- C18H17N3OS (space group P-1): r2SCAN+rVV10 average Bader charge of C 0.14 e, average Bader charge of H 0.07 e, average Bader charge of O -1.20 e, average Bader charge of N -0.95 e, average Bader charge of S 0.41 e
- Pd5AuAl3 (space group P63/mcm): DFT (r2SCAN) average Bader charge of Pd -0.98 e, average Bader charge of Au -0.52 e, average Bader charge of Al 1.81 e